First-principles data

Q: What does r2SCAN meta-GGA give for C at the Σ3 (110) twist grain boundary in bcc W (interstitial, 4.69 solute atoms per nm²)?
A: The shortest carbon-tungsten distance is 2.07 angstrom, the q_Bader(C solute) is -1.65 e and the increase in normal expansion over the pure, solute-free grain boundary is 0.18 angstrom.